Computed values

- nickel incorporated on the silicon sublattice at the [1-10]-axis (112) symmetric tilt grain boundary of C11b-phase MoSi2, 1.22 solute atoms per nm²: RPBE (remark: not checked against measurements) segregation energy from the same sort of site in bulk MoSi2 (negative if bound) (most stable site) -1.06 eV